{"formula": "amorphous In-Zn mixed oxide with a molar In-to-Zn ratio of 2:1", "case": "In atom (bonded to 5 O; 2.12 Å from the defect) at an O vacancy holding one H (charge +1; as H on metal; the missing O was bonded to 2 In and 2 Zn; nearest metals Zn at 1.8 Å, Zn at 2.0 Å, In at 2.1 Å, In at 3.0 Å and In at 3.7 Å)", "xc": "DFT (r2SCAN)", "remark": "not checked against measurements; a learned potential made the glass; includes a lasting rearrangement of the glass; without the cell's charged background, about 0.2 eV higher per unit of positive charge; with the core hole its sign may differ", "In 1s BE shift (initial state only) vs. mean In BE of the defect-free film [eV]": 0.70, "initial-state chemical shift of the In 1s XPS binding energy from the same atom's defect-free value [eV]": 0.47}